Calculated properties

formula	space group	method	energy above hull (E_hull) [meV per atom]	atomization energy per atom [eV atom⁻¹]	density ρ [g/cm3]
BaAg2TiO4	I222	r2SCAN	102	5.06	6.14
In(SO4)(OH)	C2/c	r2SCAN	0.0	4.29	3.96